Computed values

- Au3Cu13 intermetallic (space group Amm2, #38): DFT-r2SCAN cell length a 7.250 Å, b-axis lattice constant 7.450 Å, unit-cell edge length c 7.518 Å
- TiTa3Nb2C3 (space group P3m1): DFT-r2SCAN cell length a 3.106 Å, unit-cell edge length c 14.85 Å
- cesium rubidium telluride CsRbTe3 (space group Cmc2_1, #36): DFT-HSE06 cell length a 8.729 Å, b-axis lattice constant 11.93 Å, unit-cell edge length c 8.641 Å, D_calc 4.436 g/cc, ⟨dNN⟩ 3.182 Å, mean nearest-neighbour (NN) distance of rubidium for a coordination number of 8 3.880 Å
- calcium hafnium sulfide CaHf4S8 (space group R-3m, #166), hafnium-site zirconium (Zr_{Hf}) (site 1 of 2), sublattice concentration 1/8: DFT-r2SCAN cell length a 7.238 Å, unit-cell edge length c 20.02 Å, average nearest-neighbor distance at the 6-coordinate dopant site 2.577 Å, ΔV/V (per-atom volumes) 0.668 %